{"compound": "substitutional P at a site 2.1 Å below the Ru(0001) surface", "method": "RPBE on rescaled rev-vdW-DF2 geometries", "remark": "the same calculation in rev-vdW-DF2 missed its lab check on pure metals", "substitution energy (P taken from gaseous PH3 minus 3/2 H2, Ru returned to solid Ru) [eV]": 0.44, "segregation energy (from the like site 4.2 Å deep, negative if this site is favored) [eV]": -0.29}
{"compound": "hydroxylated α-Al2O3(0001) with 15.3 bridging OH/nm²", "system": "reaction O-H* + O-SiH3* → (O)2SiH2* + H2 (later ligand exchange; following O-H* + SiH3(NiPr2) → O-SiH3* + HNiPr2; the grafted Si is bonded to one O of the surface), periodic surface cell, 1.37 nm²", "method": "RPBE//r²SCAN+rVV10", "remark": "r2SCAN+rVV10 missed its lab check on barriers", "activation barrier [eV]": 1.41, "reverse barrier (from the adsorbed products) [eV]": 1.82}
{"compound": "rearranged form of amorphous Si3N4 with NH2 and NH", "system": "one impact of a neutral 5 eV H atom, incident along the normal, on a line that passes 1.12 Å from N 4.2 Å below the top and 0.41 Å from Si 5.2 Å below the top, slab at 0 K, depths below the host's highest atom, negative above it", "method": "r²SCAN molecular dynamics", "remark": "the total energy wasn't well conserved; one trajectory, not a mean; a learned potential made the glass", "kinetic energy of the projectile (at 55.4 fs) [eV]": 4.03}
{"compound": "a-InGaZnO4 (cooling rate 270 K/ps)", "system": "In atom (with a share of the trapped electrons; neighbours O at 2.10, 2.19, 2.19 and 2.20 Å; nearest metal In at 2.80 Å; 3.04 Å from the defect) at interstitial H (charge -1; as a hydroxyl; nearest metals Zn at 2.5 Å, In at 2.7 Å, Ga at 2.9 Å, In at 3.0 Å and In at 3.0 Å)", "method": "r2SCAN", "remark": "such values missed their lab check, which had only other elements; a learned potential made the glass; it may ionize in a larger cell; metals trap two of the electrons, and in HSE06 such forms are almost never as stable as charge +1", "quadrupole coupling C_Q of ¹¹⁵In [MHz]": 257, "field-gradient asymmetry η": 0.69}